Ta3PdAg (I4mm) was studied in r²SCAN, where its minimum Ta–Pd interatomic distance equals 2.75 Å, its minimum Pd–Ag interatomic distance equals 2.81 Å and its minimum Ta–Ta interatomic distance equals 2.81 Å.

Within r²SCAN, Mn13Si2 (P-1) is found to have a minimum Mn–Mn interatomic distance of 2.54 Å and a minimum Mn–Si interatomic distance of 2.58 Å.

Within r²SCAN, Cs3CuSn4 (Pmmn) is found to have a minimum Cu–Sn interatomic distance of 2.67 Å, a minimum Cs–Cu interatomic distance of 3.81 Å and a minimum Cs–Sn interatomic distance of 3.87 Å.

Within r²SCAN, Mg2Pd4AuTe (R-3m) is found to have a minimum Mg–Pd interatomic distance of 2.66 Å, a minimum Pd–Te interatomic distance of 2.75 Å and a minimum Pd–Au interatomic distance of 2.80 Å.

Within r²SCAN, TiNb2B4 (Immm) is found to have a minimum B–B interatomic distance of 1.74 Å, a minimum Nb–B interatomic distance of 2.37 Å and a minimum Ti–B interatomic distance of 2.42 Å.

La2RuIr3Si4 (P-4m2) was studied in r²SCAN, where its minimum Ir–Si interatomic distance equals 2.39 Å, its minimum Ru–Si interatomic distance equals 2.39 Å and its minimum La–Si interatomic distance equals 3.23 Å.

ZrGeTe3Se (Cmc21) was studied in r2SCAN+rVV10, where its minimum Ge–Se interatomic distance equals 2.48 Å, its minimum Ge–Te interatomic distance equals 2.66 Å, its minimum Te–Te interatomic distance equals 2.73 Å and its minimum Zr–Se interatomic distance equals 2.78 Å.

Within r²SCAN, Ca2Zn2Al (Immm) is found to have a minimum Zn–Zn interatomic distance of 2.61 Å, a minimum Zn–Al interatomic distance of 2.63 Å and a minimum Ca–Zn interatomic distance of 3.17 Å.

AgPuRuO6 (C2/c) was studied in r2SCAN+U, where its minimum Ru–O interatomic distance equals 1.87 Å, its minimum Pu–O interatomic distance equals 1.96 Å and its minimum Ag–O interatomic distance equals 2.15 Å.

ScRh5Al4 (P4/mmm) was studied in r²SCAN, where its minimum Rh–Al interatomic distance equals 2.57 Å and its minimum Sc–Rh interatomic distance equals 2.74 Å.

C16H17ClN4OS (P-1) was studied in r2SCAN+rVV10, where its minimum H–N interatomic distance equals 1.03 Å, its minimum C–H interatomic distance equals 1.08 Å, its minimum C–N interatomic distance equals 1.16 Å, its minimum C–O interatomic distance equals 1.25 Å, its minimum C–C interatomic distance equals 1.38 Å and its minimum C–S interatomic distance equals 1.69 Å.

NaLiNb2Te4 (P-3m1) was studied in r²SCAN, where its minimum Nb–Te interatomic distance equals 2.82 Å, its minimum Li–Te interatomic distance equals 2.91 Å and its minimum Na–Te interatomic distance equals 3.16 Å.